Within r2SCAN meta-GGA, InTe2O5F in C2221 is found to have a Te–O nearest-neighbor distance of 1.86 Å, an In–O nearest-neighbor distance of 2.11 Å and an In–F nearest-neighbor distance of 2.14 Å.